Computed values

Mo$_{6}$Al$_{7}$ (space group R-3m) by LDA → density of electronic states g(E) within roughly 0.4 eV on either side of the Fermi level 0.574 states/eV per atom
Cd$_{4}$Sn$_{2}$STe$_{5}$ (space group P3m1) by optB88-vdW → density of electronic states g(E) within roughly 0.4 eV on either side of the Fermi level 0.192 states/eV per atom
C$_{4}$N$_{5}$S$_{3}$ (space group P-1), at a pressure of 4.5 GPa by MS-PBEl → density of electronic states g(E) within roughly 0.4 eV on either side of the Fermi level 0.144 states/eV per atom
MnTiSb$_{2}$ (space group P-3m1), ↑↑ spin arrangement by LDA → density of electronic states g(E) within roughly 0.4 eV on either side of the Fermi level 0.938 states/eV per atom, spin polarization near the Fermi level -7.07 %, maximum site-projected spin moment 2.769 μB
Fe$_{13}$Ge$_{3}$ (space group Pm-3m), biaxially strained by -0.75% in the (001) plane by HSE → density of electronic states g(E) within roughly 0.4 eV on either side of the Fermi level 0.350 states/eV per atom, spin polarization near the Fermi level -31.43 %, maximum site-projected spin moment 3.052 μB
YSc$_{2}$Hf$_{3}$N$_{6}$ (space group C2/m), under biaxial strain of +3% in the (010) plane, other dimensions fixed by GGA-PBEsol → density of electronic states g(E) within roughly 0.4 eV on either side of the Fermi level 0.252 states/eV per atom, energy relative to the unstrained structure 35.41 meV/atom, mean in-plane normal stress in the tension-positive convention 15.28 GPa
Mg$_{3}$PdAu$_{5}$Zn$_{3}$ (space group Imm2), uniaxial strain ε = +1% along [100] by LDA → density of electronic states g(E) within roughly 0.4 eV on either side of the Fermi level 0.256 states/eV per atom
La$_{6}$SbBi$_{5}$ (space group C2/m), uniaxial strain ε = +1.5% along [100] by SCAN → density of electronic states g(E) within roughly 0.4 eV on either side of the Fermi level 0.159 states/eV per atom
NbMoO5 (space group Pmma) by GGA-PBEsol → density of electronic states g(E) within roughly 0.4 eV on either side of the Fermi level 0.274 states/eV per atom
VMnFeGa (space group P-43m) by r²SCAN (remark: doubtful: the cell isn't fully relaxed) → density of electronic states g(E) within roughly 0.4 eV on either side of the Fermi level 0.799 states/eV per atom, spin polarization near the Fermi level -26.65 %, maximum site-projected spin moment 3.206 μB, energy relative to the F-43m ordering 44.30 meV/atom
Cu$_{2}$Al$_{9}$ (space group P2$_{1}$/c) by PBEsol+SOC → density of electronic states g(E) within roughly 0.4 eV on either side of the Fermi level 0.343 states/eV per atom
Hf$_{7}$Rh$_{6}$ (space group R-3m) by GGA-PBEsol → density of electronic states g(E) within roughly 0.4 eV on either side of the Fermi level 0.794 states/eV per atom
ordered MnTe$_{0.375}$Se$_{0.625}$ (space group Cm), fixed Zn$_{8}$Te$_{3}$Se$_{5}$ cell by LDA → density of electronic states g(E) within roughly 0.4 eV on either side of the Fermi level 1.011 states/eV per atom, spin polarization near the Fermi level -10.87 %, maximum site-projected spin moment 4.185 μB
Mn$_{3}$NbZn$_{8}$ (space group P3m1), at a pressure of 5 GPa by vdW-DF2 → density of electronic states g(E) within roughly 0.4 eV on either side of the Fermi level 0.619 states/eV per atom, spin polarization near the Fermi level -38.85 %
CrLi₂RbO₄ (space group I-42m, tetragonal), non-spin-polarized by GGA-PBEsol → density of electronic states g(E) within roughly 0.4 eV on either side of the Fermi level 0.662 states/eV per atom, energy referenced to the state obtained from a ferromagnetic (FM) initial guess 256.0 meV per Cr atom
TiMo15 (space group Pm-3m) by r²SCAN (remark: doubtful) → density of electronic states g(E) within roughly 0.4 eV on either side of the Fermi level 0.498 states/eV per atom